Simulation summary

At the r2SCAN+rVV10 level, an m-HfO2 (-111) slab in vacuum (P21/c, 5 cation layers) (after adsorption of 1 HF per 44 Å² on each of the two surfaces) (remark: not checked against measurements; sensitive to the arrangement of H) shows an abs(E_vac(top face) − E_vac(bottom face)) of 0.00 eV and a change in ionization potential relative to the bare film (from the bulk VBM, averaged over both surfaces) of -0.40 eV.

At the r2SCAN on r2SCAN+rVV10 geometries level, a freestanding (110)-oriented film of TiO2 in the α-PbO2 structure (Pbcn, 4 cation layers thick) (Miller indices referred to a 4.5 × 5.5 × 4.9 Å cell, 2 HF adsorbed per 35 Å² surface cell on each side) (remark: not checked against measurements; sensitive to the arrangement of H) shows an abs(E_vac(top face) − E_vac(bottom face)) of 0.00 eV.

According to LDA on r2SCAN+rVV10 geometries, a Pbcn Hf0.5Zr0.5O2 (010) slab in vacuum (6 cation layers) (Miller indices referred to a 4.9 × 5.7 × 5.2 Å cell, alternating Hf and Zr planes, 1 H2O adsorbed per 26 Å² cell on each surface) (remark: not checked against measurements; it may have no barrier to the lower form; sensitive to the arrangement of H; only metastable) has an abs(E_vac(top face) − E_vac(bottom face)) of 0.48 eV.